Calculated properties

With HSE06 on r2SCAN+rVV10 geometries, we obtain for a free-standing ZrO₂ slab (parent phase: polar orthorhombic Pca21, orientation: (010), cation layers: 4) (polar c direction, relaxed lateral lattice parameters, as-cut area basis, both faces bare) (remark: not checked against measurements; the k-mesh can miss a band edge) a depth of the bulk conduction band minimum below the mean vacuum level of the two faces of 3.06 eV. With HSE06 on r2SCAN+rVV10 geometries, we obtain for a freestanding Hf₀.₅Zr₀.₅O₂ membrane with (110) faces and 6 cation layers, derived from the tetragonal P42/nmc polymorph (Miller indices referred to a 3.6 × 3.6 × 5.2 Å cell, alternating Hf and Zr planes, 3 H₂O adsorbed per 26 Å² cell on each surface) (remark: not checked against measurements; some molecules are loosely bound and turn easily; sensitive to the arrangement of H; the k-mesh can miss a band edge) an electron affinity from the bulk band edge for the surface with the higher vacuum level of 1.15 eV and a depth of the bulk conduction band minimum below vacuum on the lower-vacuum-level side of 0.83 eV. With HSE06 on r2SCAN+rVV10 geometries, we obtain for a free-standing (010) film of 6 cation layers cut from monoclinic (P21/c) HfO2 (with 1 × (O added as a peroxide) on each face per 26 Å² cell) (remark: not checked against measurements; the k-mesh can miss a band edge) a depth of the bulk conduction band minimum below the mean vacuum level of the two faces of 3.28 eV.